r²SCAN predicts that K₃Sc₃Po₂Se₄ [C2/m] has a magnetization M of 0.00 Bohr magnetons per atom.
a learned potential, on a structure that the potential relaxed and DFT didn't predicts that Zr₈Si₂P₉ [P3̄m1] has an equilibrium volume V0 from ML force field relaxation only (no DFT relaxation) of 18.71 Å³ per atom, an energy of formation ΔEf from a machine-learned interatomic potential at the geometry optimized with that potential rather than DFT of -1.243 eV/atom and an energy relative to competing phases from a machine-learning potential, on a geometry optimized with the potential but not with DFT of 62 meV atom⁻¹.
r²SCAN+rVV10 gives BeZnAsI [P3m1] an incompressibility of 34 GPa.
r²SCAN predicts that a neutral Ni monovacancy (V_Ni) in NiPd₂Si₃ [Pnma] (Ni-rich chemical potentials) has a ΔEf of 1.80 eV.
PBEsol gives the dilute limit of Mn doping in Nb₁₅MnC₁₆ [Im3̄m] a dissolution energy of the dopant of 1.38 eV, a dopant solution energy at the solubility limit of 1.58 eV, a dopant relaxation volume of -3.7 Å³ and a dopant–vacancy binding energy of 0.44 eV.
r²SCAN gives AgPb₂Nb₃O₁₀ [P3m1] a decomposition energy (negative if stable) of 13 meV atom⁻¹.
r²SCAN gives LiIn₁₄RuO₂₄ [P1̄] an enthalpy of formation of -1.76 eV/atom.
r²SCAN predicts that BaCaZn [Cmcm] has a mean atomic volume of 39.1 Å³ per atom.
r²SCAN predicts that ScAl [Cmcm] (remark: the magnetic order is undecided) has a maximum atomic magnetic moment μ_max of 0.23 μB, a magnetization of 0.13 T, a magnitude of the spin polarization at the Fermi level of 23 % and an energy of the lowest non-ferromagnetic order relative to the ferromagnetic state of 1 meV per magnetic atom.
HSE06 gives YMg5Zn14O(OH)20F19 [P1] a calculated electronic band gap Eg with SOC included of 5.02 eV.
optB86b-vdW predicts that MoPoTe [P63mc] has an enthalpy of formation of -0.10 eV/atom.
r²SCAN+U gives KVO2 [C2/m] a shear modulus of 72 GPa and a Young's modulus E of 180 GPa.
r²SCAN gives Ba4Zn2O [P4/mmm] a density ρ of 4.96 g/cm3, a decomposition energy (negative if stable) of 39 meV atom⁻¹, a crystal binding energy relative to isolated atoms of 2.86 eV/atom and a total DOS at the Fermi energy of 0.60 per eV per atom.
vdW-DF-cx predicts that NbSiSb [P4/nmm] has a density ρ of 7.44 g/cm3, a decomposition energy (negative if stable) of -31 meV atom⁻¹ and a total DOS at the Fermi energy of 0.18 per eV per atom.
r²SCAN gives the (101̄1) CuNbO₃ surface [R3c] a γ_surf of 0.81 J/m².
r²SCAN predicts that Na₅ErMo₄O₁₆ [I4₁/a] has an incompressibility of 57 GPa.